Simulation summary

r²SCAN predicts that oxygen vacancy in amorphous indium–gallium–zinc oxide (In:Ga:Zn atomic ratio 4:1:1) (model 5 (174 atoms/cell)) (remark: a learned potential made the glass; not checked against measurements) has an E_mean over all locally relaxed O sites − E_min (lowest found), charge state +2 of 1.66 eV and a spread (standard deviation) of the site energies over all O sites in charge state +2, each locally relaxed of 0.60 eV. transition-state theory on r2SCAN+rVV10 predicts that the reaction SiHCl3(g) → SiHCl2* + Cl* (dissociative adsorption; SiHCl2 goes to the Ge atom and Cl to the Si atom) at neighbouring atoms of two dimers in one row (bare Si and bare Ge) on Si(001)-(2×1):H surface, apart from the reacting sites (surface supercell of 2.36 nm²) (remark: this method missed its lab check on barriers) has a log10(rate/s⁻¹) per free site from the gas at 1 Torr, 400 °C of 1.7, a log10(rate/s⁻¹) per free site from the gas at 1 Torr, 600 °C of 1.7, a log10(rate/s⁻¹) per free site from the gas at 1 Torr, 800 °C of 1.7, a log10(rate/s⁻¹) per free site from the gas at 1 Torr, 1000 °C of 1.8, a common logarithm of the rate constant in s⁻¹ for the adsorbed reactant to cross the barrier at 400 °C of 10.0 and a common logarithm of the rate constant in s⁻¹ for the adsorbed reactant to cross the barrier at 600 °C of 10.5. r2SCAN+rVV10 gives a shorted Hf0.5Zr0.5O2-based FeCAP (Pca21 phase, (001) orientation) with CoSi2(001) electrodes terminated by silicon (8 cation planes thick, ordered alloy, fluorite-type CoSi2 strained to fit the film, abrupt single-domain model, polarization counted from cubic fluorite, at the interface that the polarization points away from) (remark: not checked against measurements; the electrode is strained by up to 5.1%) an areal number density of film O to electrode Si contacts of 7.6 per nm², a min. contact length (film O to electrode Si) of 1.68 Å, an average contact length d_avg from oxygen in the film to silicon in the electrode of 1.68 Å, an areal number density of film Zr to electrode Si contacts of 7.6 per nm², a min. contact length (film Zr to electrode Si) of 3.15 Å and an average contact length d_avg from zirconium in the film to silicon in the electrode of 3.25 Å. GGA-PBEsol predicts that wurtzite-type AlN with yttrium substituted on 16.7% of the cation sites ((0001) film, biaxial strain ε = -1%, one quasi-random cation arrangement in an Al40Y8N48 cell) (remark: not checked against measurements) has a static dielectric constant perpendicular to c at fixed strain of 9.58 and a κ_33 (static, fixed strain) of 11.76. LAK on r2SCAN geometries gives an O atom (bonded to 1 In, 1 Ga and 1 Zn; 3.52 Å from the defect) at interstitial H (charge +1; as a hydroxyl; nearest metals Zn at 2.5 Å, Zn at 2.5 Å, In at 2.8 Å, Zn at 3.4 Å and In at 3.5 Å) in low-density a-InGaZnO4 (ρ = 5.53 g/cm³) (remark: such values missed their lab check; a learned potential made the glass) a nuclear quadrupole coupling constant C_Q of ¹⁷O of 5.36 MHz. PBEsol ΔSCF on r2SCAN geometries predicts that a Ti atom (bonded to 1 O at 2.00 Å and 5 N at 2.07 to 2.21 Å; 2.5 Å from the defect's centre; in the electrode's outer plane) at interstitial H (2.4 Å into the amorphous HfO2 from the electrode's outer plane) in a stack of TiN(001)/a-HfO2/TiN(001) (+5.2 O/nm²) (remark: atoms' shifts narrowly missed their lab check; one small model of the interface; the stack has a lower, rebuilt form) has a Ti 2p3/2 core-electron binding energy (CEBE) from the Fermi level, with one-line calibration to experiment of 456.23 eV, a Ti 2p binding energy shift with respect to the average peak position within the electrode without the defect of 0.73 eV, a Ti 2p binding energy shift due to initial-state effects, relative to the line averaged over the electrode interior before the defect is introduced of 0.76 eV and a Ti 2p CLS, final-state part (ref. electrode interior mean, no defect) of -0.03 eV. ωB97M-V/C-PCM//B3LYP-D4 gives the solution-phase Si-Si bond oxidation of SiH(SiH3)F-SiH3 (Si cluster model, oxidizer: H2O2, solvent: water) (3 additional explicit water molecules, 1 M etchant, stepwise oxidation) (remark: this method missed its lab check) a ΔG_RC relative to isolated reactants (T = 25 °C) of 22.2 kJ mol⁻¹, a G(adduct intermediate) − G(separated reactants) at 25 °C of 51.7 kJ mol⁻¹, a Gibbs energy at 25 °C of the second activated complex (formation of Si–O, scission of Si–Si and O–O, transfer of hydrogen) taking the separated reactants as zero of 83.8 kJ mol⁻¹ and a Gibbs free energy change from the separated reactants to the product complex at 25 °C of -506.7 kJ mol⁻¹. optB88-vdW//rev-vdW-DF2 predicts that the surface reaction NHN_ads → N2_ads + H_ads on single-crystal W(110) (remark: the same calculation in rev-vdW-DF2 missed its lab check) has a transition-state energy relative to the adsorbed reactant of 1.25 eV. HSE06 on r2SCAN geometries gives an O atom (bonded to 1 In and 3 Zn; 3.01 Å from the defect) at an O vacancy holding one H (charge +1; as H on metal; the missing O was bonded to 4 Zn; nearest metals Zn at 1.8 Å, Zn at 1.8 Å, Zn at 2.4 Å, Zn at 2.9 Å and Zn at 3.1 Å) in amorphous In-Zn mixed oxide with a molar In-to-Zn ratio of 1:5 (remark: such values missed their lab check; a learned potential made the glass) a nuclear quadrupole coupling constant C_Q of ¹⁷O of -3.14 MHz. a mean-field microkinetic model on rev-vdW-DF2 (worse than guessing on published processes) predicts that thermally activated (plasma-free) ALD of WSi2 on tetragonal WSi2(112) with Si termination, half-cycles in the order WCl5, SiH3N(CH3)2 (doses: 10 Pa for 2 s then 100 Pa for 10 s, with 5 s purges) (remark: this model missed its lab check; some by-products' volatility is assumed; saturation is unsure, as dense layers rebuild the surface; by-products leave only because the model's crowding weakens their binding; self-limited growth, with solid C favoured; the amount may depend on the film's assumed reach) has a net areal density of Si atoms added per cycle at 400 °C of 17 atoms/nm² and a net areal density of W atoms added per cycle at 400 °C of 8.7 atoms/nm². r2SCAN+rVV10//rev-vdW-DF2 gives the reaction MoO2Cl2* + H* → MoO2Cl* + HCl* on Mo(110) precovered with 10.7 H per nm² (1.12 nm² cell) (remark: the same calculation in rev-vdW-DF2 missed its lab check on clean surfaces' barriers; only an estimate, as no saddle converged; the clean surface's value is doubtful) a change in apparent activation energy relative to the clean surface, both measured from the gas phase of 0.90 eV. r2SCAN+rVV10 gives adsorption structure of SiH3Cl on unterminated cubic TaN(100), distorted (molecular adsorption, coverage 0.65 nm⁻²) (remark: partly dissociated, with a bond stretched by over 18%; distant slab atoms move, so it may depend on the cell's size; the thin slab distorts; the surface is metastable, as it has a lower form; at best metastable, as a reacted form is lower in r2SCAN+rVV10) a net atoms-in-molecules (Bader) charge on the adsorbate of -0.66 e and a work function change upon adsorption of 0.78 eV. HSE06 gives Mg on Si's site next to N on O's site in α-quartz SiO2 (P3221) (charge +1, spin 1, about C1 symmetry, nucleus: Mg with 4 O at 1.84 to 2.19 Å, part of the defect, 3.49 Å from the atom with the most spin) (remark: the isotropic part lacks core polarization) a ²⁵Mg HFC principal component A_ii (smallest in magnitude) of -0.11 MHz, an intermediate-magnitude principal value of the ²⁵Mg hyperfine tensor of 0.20 MHz and a principal value of A(²⁵Mg) with the greatest magnitude of 0.21 MHz. GGA-PBEsol gives the [1-11]-oriented step edge on the (110) face of cubic NiAl (No. 221) (unreconstructed monatomic step, vicinal (3 2 -1) surface, terrace width 5.8 Å, Al atom with coordination number 10 (cutoff 2.98 Å)) a z − z_bulk (z along the outward normal of the vicinal surface) of 0.09 Å and an average bond length change relative to bulk of 0.5 %. HSE06 predicts that Hg replacing In in cubic In2O3 (lowest-energy configuration for each charge state) (remark: not checked against measurements) has a (+/0) level relative to the valence band maximum of 0.89 eV, a pressure coefficient of ε(+1/0) − E_V of 5 meV/GPa and a pressure coefficient of E_C − ε(+1/0) of 32 meV/GPa. HISS gives an N vacancy with added 2 F near the interface of Al2O3 on GaN(0001) (Ga-face GaN(0001)/Al2O3, interface no. 1, 1.5 Å on the GaN side) (remark: one site in one model; shallow levels aren't counted) a lowest-energy charge state over the entire GaN bandgap of 1 e.